tetragonal Hf₂TiNi in P4/mmm by TM → electronic DOS in a window of about ±0.2 eV centered on the Fermi energy 1.125 states/eV per atom, average electron speed at the Fermi level 2.611 10⁵ m/s
hexagonal YbNiAl in P6̄2m, (101̄0) surface plane, d_slab = 17.1 Å by HSEsol (remark: doubtful) → electronic DOS in a window of about ±0.2 eV centered on the Fermi energy 0.466 states/eV per atom
rhombohedral Mn₂AuN in R3̄m by hybrid DFT (HSE06) → electronic DOS in a window of about ±0.2 eV centered on the Fermi energy 0.424 states/eV per atom, degree of spin polarisation around E_F 10.14 %, maximum atom-resolved spin moment 3.215 μB
Ti2Rh3, (001) film, about 8 Å thick, with Ni for the outermost Rh by hybrid DFT (HSE06) → electronic DOS in a window of about ±0.2 eV centered on the Fermi energy 0.820 states/eV per atom
monoclinic Y₂CrMoCSi₂ in Cm, (0 1 0) surface plane, d_slab = 3.7 Å by r²SCAN+rVV10 → electronic DOS in a window of about ±0.2 eV centered on the Fermi energy 0.524 states/eV per atom
VMo in P4/nmm, (101) surface, 10.9 Å film by r²SCAN+D3(BJ)+SOC → electronic DOS in a window of about ±0.2 eV centered on the Fermi energy 0.856 states/eV per atom
hexagonal Pd₅Zn in P6̄2m, (101̄0) surface plane, d_slab = 8.2 Å by DFT (PBEsol) → electronic DOS in a window of about ±0.2 eV centered on the Fermi energy 1.659 states/eV per atom
tetragonal V₈Co in I4/mmm, (1 1 0) surface plane, d_slab = 18.5 Å by DFT-LDA → electronic DOS in a window of about ±0.2 eV centered on the Fermi energy 1.185 states/eV per atom
Ta5Mo in C2/m, (100) surface, 14.7 Å film by DFT (PBEsol) → electronic DOS in a window of about ±0.2 eV centered on the Fermi energy 0.901 states/eV per atom
CaNiAl in Pbcm, (010) surface, 15.0 Å film by DFT-LDA → electronic DOS in a window of about ±0.2 eV centered on the Fermi energy 0.572 states/eV per atom
dititanium carbide, (100)-oriented slab, ~10 Å thick, outermost Ti replaced by Zr by hybrid DFT (HSE06) → electronic DOS in a window of about ±0.2 eV centered on the Fermi energy 0.387 states/eV per atom, degree of spin polarisation around E_F 0.68 %, maximum atom-resolved spin moment 0.166 μB
orthorhombic LuAlSi in Cmcm, (1 0 0) surface plane, d_slab = 7.9 Å by optB88-vdW (remark: doubtful) → electronic DOS in a window of about ±0.2 eV centered on the Fermi energy 0.460 states/eV per atom
ZrNb₂C₂, (100)-oriented slab, ca. 10 Å thick, in the ordered crystal's own setting, outermost C sites occupied by Ge by hybrid DFT (HSE06) → electronic DOS in a window of about ±0.2 eV centered on the Fermi energy 0.339 states/eV per atom
tetragonal NiCu₂Al in I4/mmm, (1 0 0) surface plane, d_slab = 3.5 Å by DFT (PBEsol) → electronic DOS in a window of about ±0.2 eV centered on the Fermi energy 0.642 states/eV per atom
orthorhombic Ba₂IrO₃ in Immm, (0 1 0) surface plane, d_slab = 8.0 Å by SG4 → electronic DOS in a window of about ±0.2 eV centered on the Fermi energy 0.454 states/eV per atom
orthorhombic TiPdP in Pnma, (0 0 1) surface plane, d_slab = 10.9 Å by hybrid DFT (HSE06) → electronic DOS in a window of about ±0.2 eV centered on the Fermi energy 0.520 states/eV per atom
orthorhombic Ti₃Mo in Imma, (1 1 0) surface plane, d_slab = 4.5 Å by DFT (r2SCAN) → electronic DOS in a window of about ±0.2 eV centered on the Fermi energy 1.297 states/eV per atom
Y₃FeAg, (010)-oriented slab, ≈8-Å-thick layer, indices in the ordered crystal's lattice basis by optPBE-vdW → electronic DOS in a window of about ±0.2 eV centered on the Fermi energy 1.024 states/eV per atom
tetragonal Ta₂W₃ in P4/mmm by hybrid DFT (HSE06) → electronic DOS in a window of about ±0.2 eV centered on the Fermi energy 0.508 states/eV per atom
tetragonal BaMgAg in P4/nmm by r²SCAN+SOC → electronic DOS in a window of about ±0.2 eV centered on the Fermi energy 0.866 states/eV per atom
Rh₄Pd, (001)-oriented slab, around 14 Å thick, {110} surface in the parent cubic setting by optB88-vdW → electronic DOS in a window of about ±0.2 eV centered on the Fermi energy 1.665 states/eV per atom
rock-salt plutonium monoarsenide, (1 1 0) surface plane, d_slab = 12.2 Å by DFT (PBEsol) → electronic DOS in a window of about ±0.2 eV centered on the Fermi energy 3.947 states/eV per atom, degree of spin polarisation around E_F 98.65 %, maximum atom-resolved spin moment 5.201 μB
hexagonal Zr₃RhNi₂Ga₃ in P6̄2m, (101̄0) surface plane, d_slab = 12.0 Å by HISS → electronic DOS in a window of about ±0.2 eV centered on the Fermi energy 0.473 states/eV per atom
tetragonal Rh₄NiIn₅ in P4/mmm, (1 1 0) surface plane, d_slab = 8.8 Å by DFT (r2SCAN) → electronic DOS in a window of about ±0.2 eV centered on the Fermi energy 0.525 states/eV per atom
tetragonal Ca₂MgAu in P4/mmm, (1 1 0) surface plane, d_slab = 7.6 Å by r²SCAN+SOC (remark: doubtful) → electronic DOS in a window of about ±0.2 eV centered on the Fermi energy 0.752 states/eV per atom
monoclinic Rh₂CuAl₈ in C2/m, (0 1 0) surface plane, d_slab = 13.6 Å by HISS → electronic DOS in a window of about ±0.2 eV centered on the Fermi energy 0.210 states/eV per atom
Hf2Nb2CN2 in Imm2 by hybrid DFT (HSE06) → electronic DOS in a window of about ±0.2 eV centered on the Fermi energy 0.258 states/eV per atom
tetragonal Np₂Ni₂In in P4/mbm, (1 0 0) surface plane, d_slab = 3.5 Å by DFT (PBEsol) (remark: not the ground state) → electronic DOS in a window of about ±0.2 eV centered on the Fermi energy 3.616 states/eV per atom, degree of spin polarisation around E_F 84.43 %
BaMnN3, (100) film, about 8 Å thick (on the ordered crystal's own axes) by HISS → electronic DOS in a window of about ±0.2 eV centered on the Fermi energy 0.229 states/eV per atom
tetragonal tetraberyllium boride in P4/nmm, (1 0 0) surface plane, d_slab = 6.7 Å by HISS → electronic DOS in a window of about ±0.2 eV centered on the Fermi energy 0.145 states/eV per atom
monoclinic Au₃In₂Bi₂ in C2/m, (0 0 1) surface plane, d_slab = 11.5 Å by DFT (PBEsol) → electronic DOS in a window of about ±0.2 eV centered on the Fermi energy 0.437 states/eV per atom
Mg4RhNi in P4/mmm, (110) surface, 4.4 Å film by HSEsol → electronic DOS in a window of about ±0.2 eV centered on the Fermi energy 0.449 states/eV per atom